Computed values

cubic RuRhZnSn [No. 216] by PET-OMat-S (machine-learned potential) -> formation energy -0.28 eV/atom
hexagonal Hf$_4$InB$_2$P [No. 187] by BEEF-vdW -> computed band gap 0.00 eV
MgZrIrCo [F-43m] by HSE06 -> Poisson's ratio (Hill average) 0.249, longitudinal speed of sound in a polycrystal 5.580 km/s, transverse speed of sound in a polycrystal 3.225 km/s, elastic Debye temperature 428.9 K
Zn2SeSF2 [P1] by r²SCAN+D3(BJ) (remark: doubtful: it includes the strain energy of another functional's geometry) -> energy of mixing from ZnSeF and ZnSF in the C2 structure 2.380 meV/atom
ZnCN2 [R-3m] by PBEsol (remark: doubtful: two programs disagree under PBEsol) -> lattice thermal conductivity across the c axis at 300 K 4.201 W/(m K), lattice thermal conductivity along the c axis at 300 K 6.648 W/(m K)
tetragonal HfPd$_2$Ag [No. 139] by HISS -> volume 16.5 Å³/atom
HgHfF6 [R-3] by PBEsol (remark: doubtful) -> density 5.533 g/cm³, lattice constant a 5.868 Å, lattice constant c 14.89 Å
tetragonal MgTl$_2$Se$_4$ [No. 111] by r²SCAN-L -> hole mass (harmonic mean over directions) 0.222 m_e
Mg3Hf3Ir3In2Ga [Imm2] by HSE06 -> formation energy -0.60 eV/atom
Sn2Se3 [R-3m] by LDA -> volume 24.5 Å³/atom
SrCdCu4O6 [Pmm2], +3.6% biaxial strain in the (001) plane by MACE-MPA-0 (machine-learned potential) -> lowest optical phonon at the zone centre (negative if imaginary) 48.41 cm⁻¹
damiaoite (PtIn$_2$) by HSE06 -> density of states within about 0.2 eV of the Fermi level 0.330 states/eV per atom, mean Fermi velocity 13.23 10⁵ m/s
tetragonal Rb$_2$CaCl$_2$I$_2$ [No. 139], under 4.5 GPa pressure by B3LYP -> computed band gap 5.66 eV
rhombohedral Ga$_4$AlSbAs$_4$ [No. 160] by MACE-MPA-0 (machine-learned potential) -> shear modulus (Hill average) 29.30 GPa, Young's modulus (Hill average) 75.62 GPa, elastic constant C11 106.8 GPa, elastic constant C12 40.56 GPa, elastic constant C13 32.48 GPa, elastic constant C33 116.3 GPa
monoclinic MgZnHg$_4$Se$_4$Te$_2$ [No. 8], under 2 GPa pressure by HISS -> computed band gap 1.13 eV
tetragonal Hf$_4$AgZn [No. 123] by rMS-RPBEl -> density of states within about 0.2 eV of the Fermi level 0.600 states/eV per atom
PtNi [R-3m], +0.5% biaxial strain in the (11-20) plane by PBEsol+DMFT -> largest lasting moment of a d shell in the paramagnet 0.537 μB, largest instantaneous moment of a d shell 1.057 μB, mass enhancement of the quasiparticles 2.410
monoclinic LaY$_3$Sb$_2$Se$_2$ [No. 6], ε$_{biax}$ = -1% in the (100) plane by r2SCAN (remark: without LO-TO splitting) -> highest zone-center phonon frequency 188 cm-1
orthorhombic Na$_3$Ba$_2$CaP$_2$Sb [No. 38] by r2SCAN -> static dielectric constant 21.9
monoclinic K$_2$CdGeS$_4$ [No. 5] by SG4 -> mean electronic relative permittivity 4.564, long-wavelength refractive index (mean over directions) 2.136
tetragonal Rb$_2$CrF$_4$ [No. 139] by HSE06 -> formation energy -2.82 eV/atom
tetragonal BeCu$_2$Cl$_4$ [No. 121] by LDA -> computed band gap 2.02 eV
tetragonal SnGeO$_4$ [No. 119], ε$_{biax}$ = +1% in the (001) plane by PET-OMAD-S (machine-learned potential) -> volume 12.3 Å³/atom
cubic Si$_3$Ge$_5$ [No. 215] by LDA -> formation energy 0.02 eV/atom